DFT results

a study of an altermagnet's splitting in HSE06 (with r2SCAN's k-mesh correction) gives As1 Cu1 F7 (Imma, No. 74) a HSE06 mean altermagnetic band splitting of 0.011 eV.
a study of an altermagnet's splitting in HSE06 (with r2SCAN+U's k-mesh correction) predicts that F1 Fe1 H2 O2 (Cc, No. 9) has a HSE06 mean altermagnetic band splitting of 0.052 eV.
a test of r2SCAN+rVV10's magnetic order (no splitting calculated) gives CsVI3 (P63/mmc) a HSE06 mean altermagnetic band splitting of 0.000 eV.
a study of an altermagnet's splitting in HSE06 (with r2SCAN+U's k-mesh correction) gives Co1 F6 Mg1 Mn1 (P4₂nm, No. 102) a HSE06 mean altermagnetic band splitting of 0.043 eV.
a study of an altermagnet's splitting in HSE06 (with r2SCAN's k-mesh correction) predicts that Lu1 O4 Ru1 (P2₁/c, No. 14) (remark: from a coarse k-mesh) has a HSE06 mean altermagnetic band splitting of 0.036 eV.
a test of r2SCAN's magnetic order (no splitting calculated) gives CaV4O5 (I4/m) a HSE06 mean altermagnetic band splitting of 0.000 eV.
a study of an altermagnet's splitting in HSE06 (with r2SCAN+U's k-mesh correction) gives Sr2Co2O5 (Pmc21) (remark: from a coarse k-mesh) a HSE06 mean altermagnetic band splitting of 0.014 eV.
a study of an altermagnet's splitting in HSE06 (with r2SCAN+rVV10's k-mesh correction) predicts that MgMnS2 (Pnnm) (remark: from a coarse k-mesh) has a HSE06 mean altermagnetic band splitting of 0.129 eV.
a test of r2SCAN+rVV10's magnetic order (no splitting calculated) gives F6 Rb1 Sc1 V1 (Imma, No. 74) a HSE06 mean altermagnetic band splitting of 0.000 eV.
a test of r2SCAN+U's magnetic order (no splitting calculated) gives MnCrO(PO4) (C2/c) a HSE06 mean altermagnetic band splitting of 0.000 eV.
a test of r2SCAN+rVV10's magnetic order (no splitting calculated) predicts that CuFe2VS4 (Fmm2) has a HSE06 mean altermagnetic band splitting of 0.000 eV.
a test of r2SCAN+U's magnetic order (no splitting calculated) gives Ba1 Mn2 O3 (Immm, No. 71) a HSE06 mean altermagnetic band splitting of 0.000 eV.
a study of an altermagnet's splitting in HSE06 (with PBEsol's k-mesh correction) gives Fe1 Na1 S2 (I-42d, No. 122) a HSE06 mean altermagnetic band splitting of 0.039 eV.
a study of an altermagnet's splitting in HSE06 (with r2SCAN+U's k-mesh correction) gives Cu1 Ni2 O3 (C2, No. 5) (remark: from a coarse k-mesh) a HSE06 mean altermagnetic band splitting of 0.049 eV.
a study of an altermagnet's splitting in HSE06 (with r2SCAN+U's k-mesh correction) gives Mn2MoO5 (I41/amd) (remark: from a coarse k-mesh) a HSE06 mean altermagnetic band splitting of 0.042 eV.
a test of r2SCAN+U+rVV10's magnetic order (no splitting calculated) predicts that F5 V2 (C2/c, No. 15) has a HSE06 mean altermagnetic band splitting of 0.000 eV.